compound; space group; observed; theory; result
TiNbGeSi3; C222; -; GGA-PBEsol; E_form -0.60 eV per atom
moganite (SiO2); -; SiO2 (amorphous, fused silica): band gap = 9.0 eV (298 K); PBE0@PBE; computed energy band gap 8.55 eV